- Rb2TbDyS4 (P2/m): r2SCAN+rVV10 volume 27.0 Å³ per atom
- trigonal Ba$_3$CdTc$_2$O$_9$ (barium cadmium technetium oxide) (P$\bar{3}$m1): r2SCAN volume 13.9 Å³ per atom
- Y4AgAu2 (R-3m): r2SCAN volume 25.7 Å³ per atom
- hexagonal Pd-Pt-Al compound PdPtAl (P6$_3$/mmc): r2SCAN volume 14.5 Å³ per atom